Hf2TiTe9 (P-1) by HSE06+D3(BJ) (remark: doubtful: it includes the strain energy of another functional's geometry) -> energy of mixing ΔE_mix (reference states: HfTe3 and TiTe3, both in space group P21/m) 6.187 meV atom⁻¹